When VMo2GeSi5 [Cm, No. 8] is calculated with DFT-r2SCAN, the density of states within about 0.2 eV of the Fermi level is 0.324 states/eV per atom. We ran SevenNet-0 (machine-learned potential) on Fe2Co5Cu3 [P3m1] and found that its lowest optical phonon at the zone centre (negative if imaginary) is 27.34 cm⁻¹.